1. orthorhombic B5N3PAs [Imm2], +0.75% shear deformation between [001] and [100]: GW (G₀W₀@HSE06) calculated energy gap 1.61 eV
2. CsRbLi2Zn2S4 [C2]: HSE06 hybrid DFT electron effective mass 0.29 mₑ
3. cubic Zn4MoTa [F-43m]: HSE06 hybrid DFT density of states within about 0.2 eV of the Fermi energy 0.281 states/eV per atom
4. monoclinic GaAlCu4S6 [Cm]: MS0 (remark: doubtful: it includes the strain energy of another functional's geometry) heat of formation -0.56 eV per atom
5. monoclinic AgHTe [P21/m]: optB88-vdW lowest optical phonon frequency at Γ (imaginary shown as negative) 55.25 1/cm
6. W [Pm-3n], +0.75% biaxial strain in the (001) plane: r2SCAN meta-GGA density ρ 18.71 g cm⁻³, average nearest-neighbor distance 2.607 Å, shortest W–neighbor distance in the first coordination shell 2.518 Å, first-shell W bond distance (max.) 3.112 Å, (001) out-of-plane strain -0.353 %; vs experimental value: unstrained W (β (A15, Cr3Si type), Pm-3n): density 19.1 g/cm³ (pycnometric)
7. Ruddlesden–Popper Sr3Ti2O7 [I4/mmm], +0.75% shear strain between [100] and [001]: GW (G₀W₀@r²SCAN) calculated minimum direct energy gap 4.000 eV
8. tetragonal TlCs4Br5 [I4], (001) plane strained biaxially by -0.5%: DFT-LDA V/N 39.7 Å3/atom